First-principles data

Within DFT (PBE), Mo6AlSi [Pm-3, No. 200] is found to have a unit cell dimension a of 4.937 Å.